Simulation summary

Crystal & Symmetry & Case & Functional & Result \\
\hline
TaSi2 & P6_222, hexagonal & one C atom captured by the Ta monovacancy, C coordinated by 4 Si & DFT-r2SCAN & minimum C-Si distance 1.86 angstrom; d(C–V_Ta) with the vacancy at the nearest ideal Ta site 1.25 angstrom \\
hydroxylated β-Ga2O3(010), with 5.8 terminal OH and 5.8 bridging OH per nm² & - & reaction O-GaEt2* + N2O → O-GaEt(OEt)* + N2 (oxidant's insertion; following O-H* + GaEt3 → O-GaEt2* + C2H6; the grafted Ga is bonded to one O and one OH of the surface), 1.37 nm² cell & r2SCAN+rVV10 & R(Ga-O) in the transition-state geometry, new bond 2.02 angstrom; R(C-O) in the transition-state geometry, new bond 2.34 angstrom; d(Ga–C) at the TS (bond cleaved) 2.23 angstrom; d(O–N) at the TS (bond cleaved) 1.44 angstrom; lower-bound estimate of the transition structure's imaginary frequency 716 cm-1 \\